Crystal  System  Theory  Remark  Result
amorphous InGaZnO4 with 6.9 OH per nm²  band of the symmetric N-C stretch of CH2 bonded to C and N (mixed with the N-Si stretch of SiH2 bonded to N and O; rock of CH3 bonded to C; the lower in wavenumber of 2 such; one mode per cell) at the reacting site before the step O-H* + O-SiH2(NEt2)* → (O)2SiH2* + HNEt2 (earlier: SiH2(NEt2)2 binds at O-H and loses NEt2 as HNEt2), 1.2 nm² cell  r2SCAN+rVV10  one small patch, and a learned potential made the glass  mean bond distance of the stretching bonds 1.472 Å; longitudinal interatomic force constant (Cartesian IFC) of the bond 17.3 eV/Å²; relative contribution of the named vibration to the band 38 %
hydroxylated m-HfO2(001) with 7.6 bridging OH/nm²  band of the O-H stretch of hydrogen-bonded OH bonded to two Hf (one mode per cell) at the reacting site before the step O-H* + O-MoO2Cl* → (O)2MoO2* + HCl (earlier: MoO2Cl2 binds at O-H and loses Cl as HCl), 1.1 nm² cell  DFT (PBEsol)  -  mean bond distance of the stretching bonds 1.034 Å
hydroxylated α-cristobalite SiO2(101) (single silanols, 4.9 OH/nm²)  band of the antisymmetric C-H stretch of CH2 bonded to C and O (one mode per cell) at the reacting site after the step O-H* + SiMe3(OEt) → O-SiMe2(OEt)* + CH4, 1.6 nm² cell  rev-vdW-DF2  the product may have lower forms  mean bond distance of the stretching bonds 1.105 Å
pristine Ir(111) slab  band of the antisymmetric C-H stretch of CH3 bonded to Al and Ir (the higher in wavenumber of 2 such; one mode per cell) at the reacting site before the step Cl* + AlMe2* → AlMe2Cl (earlier: AlMe2Cl monomer dissociates at its bond to Cl), 1.0 nm² cell  rev-vdW-DF2  -  mean bond distance of the stretching bonds 1.102 Å
pristine Mo(110) slab  band of the symmetric C-H stretch of CH3 bonded to O (one mode per cell) at the reacting site before the step OMe* → H2C=O* + H* (earlier: OMe is adsorbed alone), 1.1 nm² cell  rev-vdW-DF2  -  mean bond distance of the stretching bonds 1.101 Å
otherwise H-terminated Si0.25Ge0.75(001)-(2×1)  band of the symmetric B-H stretch of BH2 bonded to two Si (one mode per cell) at the reacting site after the step B2H6(g) → BH3* + BH3(g) (at the two atoms of one dimer (bare Si and bare Si)), 2.5 nm² cell  r2SCAN+rVV10  the product may have lower forms  mean bond distance of the stretching bonds 1.199 Å; longitudinal interatomic force constant (Cartesian IFC) of the bond 21.1 eV/Å²
pristine (0001) face of beta-Si3N4  band of the symmetric Si-C stretch of CH3 bonded to Si (one mode per cell) at the reacting site after the step SiMe3(NMe2) → SiMe3* + NMe2*, 1.5 nm² cell  r2SCAN+rVV10  the product may have lower forms  mean bond distance of the stretching bonds 1.866 Å; longitudinal interatomic force constant (Cartesian IFC) of the bond 14.4 eV/Å²; relative contribution of the named vibration to the band 58 %
pristine Ru(0001) slab  band of the antisymmetric Ti-N stretch of N bonded to two C, Ru and Ti (mixed with the skeletal bend at N bonded to two C, Ru and Ti; one mode per cell) at the reacting site after the step Ti(NMe2)4 → Ti(NMe2)3* + NMe2*, 1.0 nm² cell  r2SCAN+rVV10  the product may have lower forms  mean bond distance of the stretching bonds 2.036 Å; longitudinal interatomic force constant (Cartesian IFC) of the bond 9.7 eV/Å²; relative contribution of the named vibration to the band 40 %
clean rutile SnO2(110)  band of the antisymmetric Sn-O stretch of O bonded to Mo and three Sn (mixed with the Sn-O stretch of O bonded to Mo and Sn; the lower in wavenumber of 2 such; one mode per cell) at the reacting site after the step MoO2Cl2 → MoO2Cl* + Cl*, 1.3 nm² cell  r2SCAN+rVV10  the product may have lower forms  mean bond distance of the stretching bonds 2.107 Å; longitudinal interatomic force constant (Cartesian IFC) of the bond 5.8 eV/Å²; relative contribution of the named vibration to the band 73 %
otherwise H-saturated Si(110) surface  band of the Si-H stretch of SiH bonded to three Si (4 modes per cell) beside the reacting site before the step BCl3(g) → BCl2* + Cl* (at two bonded surface atoms (bare Si and bare Si)), 1.3 nm² cell  r2SCAN+rVV10  -  mean bond distance of the stretching bonds 1.495 Å; longitudinal interatomic force constant (Cartesian IFC) of the bond 15.8 eV/Å²
hydroxylated α-Al2O3(0001), with 15.3 bridging OH per nm²  band of the Mo-O stretch of O bonded to two Al and Mo (mixed with the Al-O stretch of OH bonded to two Al; Al-O stretch of O bonded to two Al and Mo; one mode per cell) at the reacting site after the step O-H* + MoOCl4 → O-MoOCl3* + HCl, 1.4 nm² cell  DFT (PBEsol)  the product may have lower forms  mean bond distance of the stretching bonds 1.879 Å
zinc-blende ZnS(110) slab bearing two intact H2S, one SH and one H for every three surface Zn atoms  band of the free S-H stretch of hydrogen-bonded SH2 bonded to Zn (one mode per cell) at the reacting site after the step S-H* + HfCl4 → S-HfCl3* + HCl, 1.2 nm² cell  DFT (PBEsol)  the product may have lower forms  mean bond distance of the stretching bonds 1.371 Å